crystal & system & functional & remark & result \\
\hline
a free-standing (101) film of 8 cation layers cut from polar orthorhombic (Pca21) HfO2 & polar axis c, with 1 H2O taken up on each face and 1 × (H⁺ taken off on the positive face and H⁺ added on the negative face) per 36 Å² cell & r2SCAN+rVV10 & not checked against measurements & effective coordination number in cation layer 1 (counted from the polarization's positive face) 5.3; effective coordination number in cation layer 2 (counted from the polarization's positive face) 6.8; effective coordination number in cation layer 3 (counted from the polarization's positive face) 6.8; effective coordination number in cation layer 4 (counted from the polarization's positive face) 6.7; effective coordination number in cation layer 5 (counted from the polarization's positive face) 6.8; effective coordination number in cation layer 6 (counted from the polarization's positive face) 6.8 \\
M-phase (P21/c) ZrO$_2$ (100) film with 6 layers of metal ions and vacuum on both sides & 2 HF adsorbed on each surface per 28 Å² cell & r2SCAN+rVV10 & not checked against measurements & effective coordination number in cation layer 1 (counted from the surface, mean of both faces) 6.5; effective coordination number in cation layer 2 (counted from the surface, mean of both faces) 6.8; effective coordination number in cation layer 3 (counted from the surface, mean of both faces) 6.7 \\
isolated slab with 8 metal-atom layers built from bulk ferroelectric Pca21 Hf$_{0.5}$Zr$_{0.5}$O$_2$ in the (011) orientation & polar axis c, Hf and Zr in alternate planes, at -1.5% biaxial strain, bare, faces named by its polarization as cut & r2SCAN+rVV10 & not checked against measurements; the film left that phase as it relaxed, and what it became depends on the search & effective coordination number in cation layer 1 (counted from the polarization's positive face) 5.7; effective coordination number in cation layer 2 (counted from the polarization's positive face) 6.6; effective coordination number in cation layer 3 (counted from the polarization's positive face) 6.4; effective coordination number in cation layer 4 (counted from the polarization's positive face) 6.5; effective coordination number in cation layer 5 (counted from the polarization's positive face) 6.5; effective coordination number in cation layer 6 (counted from the polarization's positive face) 6.5 \\
free-standing (110) film of 8 cation layers cut from zinc blende (F-43m) AlN & Miller indices referred to a 4.4 × 4.4 × 4.4 Å cell, clean surface & r2SCAN+rVV10 & not checked against measurements & effective coordination number in cation layer 1 (counted from the surface, mean of both faces) 3.0; effective coordination number in cation layer 2 (counted from the surface, mean of both faces) 4.0; effective coordination number in cation layer 3 (counted from the surface, mean of both faces) 4.0; effective coordination number in cation layer 4 (counted from the surface, mean of both faces) 4.0 \\